We ran LAK on r²SCAN geometries on In2O3 (cubic, Ia-3) with 6.25% Ce occupancy of the In sublattice (1.9×10²¹ cm⁻³) (ordered array of neutral impurities, 6 nearest-neighbor O, pure host's r2SCAN lattice, local symmetry 2, spin-orbit coupling neglected) (remark: not checked against measurements) and found that its calculated band gap E_g of the undoped host is 1.915 eV.

When Os on Zr's site in monoclinic ZrO2 [P21/c] (charge +3, spin 1/2, about C1 symmetry, nucleus: O with 1 Os at 1.94 Å and 3 Zr at 2.28 to 2.49 Å, 1.94 Å from the atom with the most spin) is calculated with HSE, the spin-up minus spin-down p occupation in the atom's PAW sphere is 0.060 electrons.